Calculated properties

crystal	space group	case	functional	remark	E_surf [J m-2]	experimental value
BeSnP2(110) surface	I-42d, tetragonal	7.6 Å thick	BLYP	doubtful: it includes the strain energy of another functional's geometry	0.69	-
LaAlTe3(100) surface	I-4m2, tetragonal	6.6 Å thick	PET-MAD-S 1.6 (machine-learned potential)	-	0.62	-
wurtzite AlSb	P63mc	(11-20) surface, 10.9 Å film	MS2	doubtful: it includes the strain energy of another functional's geometry	0.64	-
BiSbSeTe2	Cm	(010) surface, 4.2 Å film	WC	doubtful: it includes the strain energy of another functional's geometry	0.34	-
Mg2SO(110) surface	P4/mmm, tetragonal	19.4 Å thick	DFT-PBE	-	-0.22	-
Ge2N2O(010) surface	Cmc21, orthorhombic	5.8 Å thick	SevenNet-l3i5 (machine-learned potential)	-	1.58	-
alpha-sodium aluminate(11-20) surface	R-3m, rhombohedral	7.2 Å thick	optB86b-vdW	doubtful: it includes the strain energy of another functional's geometry	1.74	-
rhombohedral LaAlO3	R-3c	(11-20) surface, 10.7 Å film	SevenNet-0 (machine-learned potential)	-	1.18	-
VW2N3(010) surface	Amm2, orthorhombic	7.1 Å thick	PET-OMat-S (machine-learned potential)	-	2.19	-
low cristobalite (silica)	-	(100)-oriented surface, 5.0 Å thick	non-SCC DFTB (tight binding)	-	0.88	SiO2 (amorphous, fused silica): mean surface energy 0.3 J/m² (approximate, solid-vapour)
Ti3CN2(001) surface	Immm, orthorhombic	13.6 Å thick	WC	doubtful: it includes the strain energy of another functional's geometry	3.03	-
CdZn2S2Se(100) surface	I-4m2, tetragonal	5.9 Å thick	DFT (LDA)	doubtful: it includes the strain energy of another functional's geometry	0.59	-
HfTiSi2(010) surface	P21/m, monoclinic	9.2 Å thick	DFT (LDA)	doubtful: it includes the strain energy of another functional's geometry	2.23	-
CaZn2As2	P-3m1	(10-11) surface, 12.9 Å film	DFT-PBE	-	0.70	-
GaAlPSb(11-20) surface	P3m1, trigonal	8.2 Å thick	DFT (LDA)	doubtful: it includes the strain energy of another functional's geometry	0.57	-
CsCl-type ruthenium monosilicide(110) surface	-	6.1 Å thick	DFT (LDA)	-	2.08	-
L12 FeNi3(111) surface	-	6.0 Å thick	MACE-MPA-0 (machine-learned potential)	-	2.15	-
Ga2AlPAs2(11-20) surface	P3m1, trigonal	6.0 Å thick	DFT (r2SCAN)	doubtful: it includes the strain energy of another functional's geometry	0.86	-
ε-Ag3Sn(100) surface	-	9.8 Å thick	RPBE	doubtful: it includes the strain energy of another functional's geometry	0.40	-
zinc-blende gallium bismuthide(110) surface	F-43m, cubic	4.5 Å thick	r2SCAN+rVV10	doubtful: it includes the strain energy of another functional's geometry	0.44	-
Mo (molybdenum)	Im-3m, cubic	(110)-oriented surface, 17.9 Å thick	DFT-PBEsol	doubtful: it includes the strain energy of another functional's geometry	3.23	Mo (Im-3m): mean surface energy 2.6 J/m²
IrCo2Al	Immm	(010) surface, 6.1 Å film	DFT-PBE	doubtful: it includes the strain energy of another functional's geometry	1.88	-
Sc2CN	P4/mmm	(110) surface, 4.6 Å film	DFT (r2SCAN)	-	1.36	-
WSiC2(10-10) surface	P63mc, hexagonal	8.1 Å thick	PET-MAD-S 1.6 (machine-learned potential)	-	1.94	-
Ti2NbCN2(010) surface	Imm2, orthorhombic	4.3 Å thick	DFT (r2SCAN)	-	1.61	-
SnZnSeTe(11-20) surface	R3m, rhombohedral	8.1 Å thick	PET-OMAD-S (machine-learned potential)	-	0.16	-
fcc Ir	Fm-3m	(001) surface, 13.4 Å film	DFT (LDA)	doubtful: it includes the strain energy of another functional's geometry	3.95	-
Li2CuGe	F-43m	(110) surface, 6.4 Å film	DFT-PBE	-	0.90	-
KCaCO3F(11-20) surface	P-6m2, hexagonal	12.9 Å thick	vdW-DF-cx	-	0.64	-
Na3Pb2	C2/m	(110) surface, 5.1 Å film	PET-OMat-S (machine-learned potential)	-	0.25	-
NaCl-type cadmium selenide(110) surface	-	8.0 Å thick	RPBE	doubtful: it includes the strain energy of another functional's geometry	0.33	-
SnGeTe2	R3m	(11-20) surface, 4.3 Å film	SevenNet-l3i5 (machine-learned potential)	-	0.16	-